Compound, Space group, Theory, Result
orthorhombic AuSn2SiAs3, "Pbam, no. 55", r2SCAN+rVV10, E_f -0.09 eV atom⁻¹
isokite (CaMg(PO4)F), -, r²SCAN, compression modulus 103 GPa
Cu2MnHfS4, Pc, r2SCAN+rVV10, "maximum local magnetic moment 4.20 μ_B; saturation magnetic polarisation J_s 0.00 T; lowest energy among non-FM spin configurations, referenced to FM -28.7 meV per magnetic atom"
NbWO4, P21, r²SCAN, E_f -2.42 eV atom⁻¹
BaYO(BO3), Ama2, r²SCAN, density 4.91 g/cm^3; formation energy ΔE_cp relative to the most competing phases 18 meV per atom; energy of cohesion 6.70 eV atom⁻¹
trigonal LiAlHO, "P3, no. 143", r2SCAN+rVV10, E_f -1.56 eV atom⁻¹
orthorhombic Cu2NiIn, "Pnma, no. 62", r²SCAN, cell volume per atom 13.8 Å3/atom
Sc2Ta2N, C2/m, r²SCAN, E_f -0.85 eV atom⁻¹
hexagonal Ti3Mn5Al, "P63/mcm, no. 193", GGA-PBEsol, theoretical band gap E_g 0.00 eV
hexagonal LaCuSi, "P-6m2, no. 187", r²SCAN, E_f -0.66 eV atom⁻¹
trigonal BeMnO2, "P3121, no. 152", r2SCAN+U, cell volume per atom 9.3 Å3/atom
rhombohedral ordered AlGe0.5Si0.5Te3, "R3, no. 146", r2SCAN+rVV10, E_f -0.21 eV atom⁻¹